Formula & Space group & Theory & Volumetric mass density [g/cc] & Decomposition energy (negative if stable) [meV per atom] & Crystal binding energy relative to isolated atoms [eV per atom] \\
\hline
O6 Sn1 Sr4 & R-3c, rhombohedral & r²SCAN & 5.51 & 25 & 5.24 \\